Crystal; Symmetry; Case; Theory; Result
NiCN2; Cmcm; -; HSE12s; magnetization M 0.00 Bohr magnetons per atom
CoSi2Al6; P-62m; -; HISS; calculated band gap 0.00 eV
Ti2MoAu; Fm-3m; -; HSE06; minimum optical phonon frequency ω_min at the Γ point (imaginary modes negative) 166.3 cm^-1
CaLa2SiO6; R-3; -; r2SCAN; "minimum optical phonon frequency ω_min at the Γ point (imaginary modes negative) 85.14 cm^-1; average electronic part of the relative permittivity 4.341; orientationally averaged refractive index in the long-wavelength limit 2.084; double refraction (n_e − n_o) -0.055"
LiCuSc2Se4; I-42m; -; r2SCAN; ε(0) 9.0
LaZnGa2; P4/mmm; -; SevenNet-0 (machine-learned potential); formation enthalpy -0.41 eV/atom
GeSn2; P3m1; +4.5% uniaxial strain along [0001]; MS-PBEl; D(E) averaged from about 0.4 eV below to about 0.4 eV above E_F 0.164 states/eV per atom
ZnSc2In; Pmmm; -; MACE-MPA-0 (machine-learned potential); cell volume per atom 20.8 A^3/atom